r2SCAN on r2SCAN+rVV10 geometries run on Ir(111) surface with a 1/4 ML (2×2) oxygen overlayer in fcc hollow sites, surface Ir atom (bonded to 9 Ir, and to Cl of the adsorbate; 1.2 Å below the adsorbate-free surface's top heavy atom; one of 3 alike) beside reacted GeCl4 (split into ClGe (on Ir) and 3 × Cl (on Ir)), coverage = 0.98/nm2 (remark: other products may be lower) finished: ground-state QTAIM charge of Ir = 0.14 e, Bader charge of Ir with the core hole (hole charge included) = -0.03 e